DFT results

Pb2SnGe [P-4m2, #115] / WC / average DOS within approximately ±0.2 eV of the Fermi level: 0.199 states/eV per atom / mean carrier speed at the Fermi energy: 6.872 10⁵ m/s
Mn2SbBr [P3m1, #156] / PET-OMat-S (machine-learned potential) (remark: doubtful: it includes the strain energy of another functional's geometry) / E_form: 0.12 eV atom⁻¹
In5GaN6 [Cm, #8], -0.8% uniaxial deformation along [001] / MACE-MPA-0 (machine-learned potential) / strain energy per atom: 0.422 meV atom⁻¹ / σ (uniaxial, tension positive): -1.091 GPa
rutile (titanium dioxide), biaxial ε∥ = -3%, (110) plane / LDA / lowest zone-center optical phonon frequency (negative if imaginary): -72.48 cm-1 / ε∞ (isotropic average): 7.927 / n_avg (long-wavelength limit, mean over directions): 2.816 [measured: unstrained TiO2 (rutile, P42/mnm): electronic permittivity = 7.37 (weighted mean over directions), refractive index = 2.9 (larger of the two principal indices)]
LuScMn2O6 [P-3m1, #164] / PBE / atomic volume: 11.9 Å3/atom
titanium nitride / SCAN / E_form: -1.93 eV atom⁻¹ [measured: formation enthalpy = -338 kJ/mol (rock-salt (B1), 293 K)]
Na2HgGeO4 [Pmm2, #25] / MACE-MPA-0 (machine-learned potential) / atomic volume: 12.5 Å3/atom
Pb2ZrSnO6 [I4mm, #107], biaxial ε∥ = -0.5%, (001) plane / PBE / a-axis lattice constant: 5.859 Å / c-axis length: 8.442 Å / theoretical density: 8.256 g/cm3 / ⟨dNN⟩: 2.159 Å / d_min(Pb–first shell): 2.605 Å / longest Pb bond length in the first coordination shell: 2.605 Å
manganese metagermanate ilmenite, pressure: 10 GPa / HSE06 / calculated energy band gap: 3.76 eV
Mo2SSe2Te [P3m1, #156], pressure: 2 GPa / PET-OMAD-S+D3(BJ) (machine-learned potential) / atomic volume: 18.5 Å3/atom
WMo3S3Se5 [P3m1, #156], biaxial ε∥ = +1.5%, (0001) plane / GFN1-xTB (tight binding) / reciprocal of the direction-averaged inverse hole effective mass: 1.156 m_e / strain energy per atom: 4.499 meV atom⁻¹ / average in-plane stress (tensile positive): 2.509 GPa
Ge3SiO8 [R-3, #148], +1.6% uniaxial deformation along [1-100] / GW (G₀W₀@PBE) / calculated energy band gap: 2.94 eV
Sr2ZrRuO6 [I4/m, #87], +1.6% uniaxial deformation along [001] / PBEsol / a-axis lattice constant: 5.605 Å / c-axis length: 8.202 Å / theoretical density: 5.974 g/cm3 / ⟨dNN⟩: 2.114 Å / d_min(Zr–first shell): 2.059 Å / longest Zr bond length in the first coordination shell: 2.097 Å
Ti3Co3Ge2Si [P-6, #174] / optB88-vdW / atomic volume: 13.6 Å3/atom
Mn3PtN [P-4m2, #115], biaxial ε∥ = -3.6%, (001) plane / PBEsol / calculated energy band gap: 0.00 eV
CoAg [Cmmm, #65] / EAM (force field) / lowest zone-center optical phonon frequency (negative if imaginary): -70.49 cm-1